Computed values

[r²SCAN] amorphous Ga-Zn-O with Ga:Zn = 1:1, Ga atom (neighbours O at 1.81, 1.81, 1.84 and 1.92 Å; nearest metal Zn at 2.90 Å; 3.27 Å from the defect) at an O vacancy (charge +1; the missing O was bonded to 1 Ga and 2 Zn; nearest metals Ga at 1.6 Å, Zn at 1.6 Å, Zn at 2.5 Å, Ga at 3.3 Å and Ga at 3.3 Å) (remark: not checked against measurements; a learned potential made the glass; this method's Ga and In couplings were 30 to 70% too small in two measured radicals; the isotropic part lacks core polarization; this form is never the stable one in HSE06): isotropic hyperfine coupling a_iso of gallium-69 = 33.4 MHz, ⁶⁹Ga principal hyperfine coupling (smallest in magnitude) = 30.4 MHz, intermediate-magnitude principal value of the ⁶⁹Ga hyperfine tensor = 31.1 MHz, principal value of A(⁶⁹Ga) with the largest magnitude = 38.8 MHz
[HSE] C_Se–V_Se complex with the vacancy across the layer in free-standing monolayer 2H-WSe2 (remark: such sites, shapes and spins missed their lab check): total spin magnetization for charge state -1 = 1 μB, nearest-neighbor C–W distance in charge state -1 = 1.96 Å, atomic charge of C by Bader partitioning, total charge -1 = -1.35 e
[ωB97M-V//ωB97X-D3(BJ)] gaseous Ru(OAc), name: (acetato)ruthenium (remark: not checked against measurements): vertical ionization energy = 7.97 eV, adiabatic ionization potential = 7.38 eV, adiabatic EA = 0.86 eV
[HSE06 ΔSCF on r2SCAN+rVV10 geometries] non-crystalline InGaZnO4 carrying 6.9 OH per nm² of surface, Cl atom (bonded to Al, and to Ga of the surface) of intact adsorbed AlCl3, adsorbed at a surface density of 0.86 × 10¹⁴ per cm² (remark: its lab check passed, but had no case like this; one small patch, and a learned potential made the glass; the surface is metastable, as it has a lower form; a bond of the surface opens): Cl 2p3/2 BE (vs. E_vac of the adsorbate-free surface, one-point calibration to experiment) = 204.06 eV
[HSE06 ΔSCF on r2SCAN+rVV10 geometries] hydroxylated α-Al2O3 (0001) facet with bridge-bonded OH at a surface concentration of 15.3/nm², surface O atom (bonded to H and 2 Al, and to Si of the adsorbate; donating 2 H bonds to O; 0.1 Å above the adsorbate-free surface's top heavy atom) beside intact adsorbed SiF2, adsorbed at a surface density of 0.73 × 10¹⁴ per cm² (remark: its lab check passed, but had no case like this): O 1s BE (vs. E_vac of the adsorbate-free surface, one-point calibration to experiment) = 536.64 eV, O 1s BE shift from the substrate signal = 2.48 eV
[rev-vdW-DF2] SiCl4* -> SiCl3* + Cl* on IrSi(011) with Si termination, in the b < a < c setting (remark: this method missed its lab check): transition-state energy relative to the adsorbed reactant = 0.79 eV, TS energy vs. gas-phase reactant = 0.35 eV
[r2SCAN+rVV10] clean Si(001)-(2×1) surface, gain peak (mostly the Si-H stretch of SiH bonded to three Si) in the infrared difference spectrum (after less before, reacting groups only, field normal to the surface, 20 cm-1 line width) of the step H2O(g) → OH* + H* (at the two atoms of one dimer (bare Si and bare Si)), supercell cross-section 2.4 nm² (remark: not checked against measurements; this method's intensities are noisy on Si and Ge, and weak ones by twofold or more; the product may have lower forms): per-cell gain in infrared absorption intensity, given as that of one equally tall line = 14 km/mol
[r2SCAN on r2SCAN+rVV10 geometries] adsorbate-free CoSi2(111) cut to expose an intact Si-Co-Si sandwich layer, C atom (bonded to O and W, and to Co of the surface) of intact adsorbed W(CO)6, adsorbed at a surface density of 0.91 × 10¹⁴ per cm² (remark: partly dissociated, with a bond stretched by over 18%; at best metastable, as a reacted form is lower): ground-state q_Bader(C) = 0.33 e, Bader atomic charge q(C) in the core-hole final state, hole charge counted = -0.36 e, Bader electrons gained by the adsorbate upon core-hole creation (overestimates the charge transfer) = 1.11
[scalar-relativistic LDA] isolated system of one neutral strontium atom and one neutral iodine atom, lowest-lying state found, measured from the free-atom dissociation limit (remark: not checked against measurements): interaction energy at a separation of 1.4 Å = 60.27 eV, interaction energy at a separation of 1.5 Å = 42.85 eV, interaction energy at a separation of 1.6 Å = 30.00 eV, interaction energy at a separation of 1.8 Å = 13.79 eV, interaction energy at a separation of 2 Å = 4.993 eV, interaction energy at a separation of 2.2 Å = 0.322 eV
[B3LYP-D4/C-PCM] Si–H bond-breaking reaction of the model silicon cluster SiH(SiH3)2-H with HF2⁻ in water, 1 M etchant, 4 more waters treated explicitly, associative channel (remark: this method missed its lab check): G(top) − G(bottom) at 25 °C for the two points that set the ωB97M-V barrier = 93.8 kJ mol⁻¹
[r2SCAN+rVV10] NH2/NH-terminated amorphous Si3N4 (4.3 NH2/nm², 4.3 NH/nm²), reaction CHO2* + H2 → HCOOH + H* at a full inhibitor layer of HCOOH (bound by HCOOH + NH2* → CHO2* + NH3; 4.3 per nm²), simulation cell cross-section 1.16 nm² (remark: this method missed its lab check on layers' densities and losses; its edge-sharing tetrahedra may be unusually reactive; one patch of a glass that a learned potential made; the slab has a lower form): activation barrier from the adsorbed state = 1.99 eV, transition-state level, with the zero of energy at the separated reactants = 1.89 eV, energy of the adsorbed products relative to the separated reactants = 0.84 eV, reaction energy between isolated reactants and isolated products = 1.04 eV, desorption energy E_des of the gas-phase product = 0.20 eV
[ωB97M-V//ωB97X-D3(BJ)] gas-phase reaction CH3CH2SH + Si(OH)3(Si(OH)3) → SiH(OH)3 + Si(OH)3(SCH2CH3), second reactant: a molecular model of an oxygen vacancy, which is an Si-Si bond; surface modeled: silica (remark: not checked against measurements): ΔH of reaction at 298 K = -83.6 kJ mol⁻¹, molar Gibbs energy change on reaction at 100 °C and a pressure of 1 bar = -84.0 kJ mol⁻¹, molar Gibbs energy change on reaction at 200 °C and a pressure of 1 bar = -84.2 kJ mol⁻¹, molar Gibbs energy change on reaction at 300 °C and a pressure of 1 bar = -84.3 kJ mol⁻¹, molar Gibbs energy change on reaction at 400 °C and a pressure of 1 bar = -84.5 kJ mol⁻¹
[r2SCAN+rVV10] α-cristobalite SiO2(101) with 4.9 Q³ silanols/nm², C atom (in C4H12NOSi; bonded to 2 H, N and C; one of 2 alike) of the adsorbed product of the step O-SiH2(NEt2)* + N2O → O-SiH(NEt2)(OH)* + N2 (earlier: SiH2(NEt2)2 binds at O-H and loses NEt2 as HNEt2), adsorbed at a surface density of 0.61 × 10¹⁴ per cm² (remark: the product may have lower forms): bonded C–H distance = 1.09 Å, bonded C–N distance = 1.48 Å, bond distance R(C–C) = 1.52 Å, height above the topmost non-hydrogen atom of the adsorbate-free surface = 1.7 Å
[RPBE] Nb (Im-3m), Ti on Nb's site (remark: the same calculation in PBEsol missed its lab check): trace of the relaxation volume tensor = -0.9 Å^3, dE_f/dε for biaxial strain in the (110) plane, tension positive = 5 meV/%, slope of defect formation energy vs. axial tensile strain, uniaxial stress in the [100] direction = 3 meV/%
[r²SCAN] CrB-type YSi (Cmcm, #63): lattice constant a = 4.2848 Å, cell length b = 10.5619 Å, cell length c = 3.841 Å; vs experimental value: a = 4.25, c = 3.83 Å (on the paper's own axes)
[r2SCAN+rVV10] t-phase HfO2 (P42/nmc) with 6.25% Eu (cation-site basis) and 1.56% compensating O vacancies (O-site basis), cell and ions relaxed to zero stress, single Hf30Eu2O63 SQS cell (remark: the tetragonal cell is distorted, and is tetragonal only on average): ρ = 10.357 g/cc
[r2SCAN+rVV10] a-WO3 surface (4.1 OH nm⁻²) representing the native oxide of tungsten, reaction O-H* + Ru(cymene)(chd) → O-Ru(chd)(cymene·H)* (Ru(cymene)(chd) = (1,3-cyclohexadiene)(p-cymene)ruthenium), simulation cell cross-section 1.46 nm² (remark: not checked against measurements; one patch of a glass that a learned potential made): energy of the adsorbed products relative to the separated reactants = -1.34 eV
[HSE06 on r2SCAN geometries] amorphous In-Ga oxide (In:Ga = 1:2), O atom (bonded to 1 In and 3 Ga at 1.96 to 2.24 Å), defect-free, quenched sample 1 (remark: such values missed their lab check; a learned potential made the glass): NQCC C_Q for ¹⁷O = 3.77 MHz
[ωB97M-V/SMD//B3LYP-D4 with 12 explicit outer waters] the aqueous equilibrium [WO2(OH)2(H2O)2] + C6H6O2 ⇌ [WO(C6H4O2)(OH)2(H2O)] + 2 H2O, ligand, in any protonation state: catecholate (remark: not checked against measurements, and ωB97M-V/SMD's mean absolute error on binding constants is 1.8 log units): common logarithm of the reaction equilibrium constant at 25 °C = 3.6, standard reaction free energy ΔG° at 25 °C = -20.4 kJ mol⁻¹
[PBE0-D3(BJ)/SMD//B3LYP-D4] the aqueous cleavage of the Ge-Ge bond of GeH2F-GeH3 (a cluster model of germanium) by F⁻, 3 further explicit waters, etchant at 1 mol/L, direct path with no adduct (remark: this method missed its lab check; ωB97M-V's barriers for Ge and SiGe are far above those from measured etch rates): ΔG‡ at 25 °C (maximum rise in G from the reactants or any prior minimum) = 130.7 kJ mol⁻¹, log₁₀(k_TST/s⁻¹) per bond (25 °C, [etchant] = 1 M) = -10.1
[r2SCAN+rVV10 on rescaled r2SCAN geometries] intermetallic RhAl (Pm-3m, #221), B(i) migration (remark: not checked against measurements): E_m (3D diffusion, without ZPE) = 0.72 eV, ZPE-corrected 3D migration barrier (ZPE from r2SCAN) = 0.68 eV
[rev-vdW-DF2] single adsorbed phosphorus atom on bare (0001)-oriented theta-TaN terminated by its tantalum plane (remark: the same calculation in r2SCAN+rVV10 missed its lab check on barriers): hopping barrier along the easiest diffusion direction = 0.739 eV
[r2SCAN + a Boltzmann size-effect model] intermetallic BaAg5 (P6/mmm, #191), monocrystalline, zero surface specularity, mean over crystallographic orientations (remark: not checked against measurements; its bulk resistivity comes from a calculation that missed its lab check): thin-film resistivity at 295 K and 5 nm thickness = 48.7 μΩ cm, thin-film resistivity at 295 K and 10 nm thickness = 39.0 μΩ cm, thin-film resistivity at 295 K and 20 nm thickness = 33.9 μΩ cm, thin-film resistivity at 295 K and 50 nm thickness = 31.1 μΩ cm
[ωB97M-V//ωB97X-D3(BJ)] the gas-phase dissociative ionization e⁻ + CClBrI → CClBr + I⁺ + 2 e⁻ (remark: not checked against measurements): 0 K thermochemical threshold energy = 11.90 eV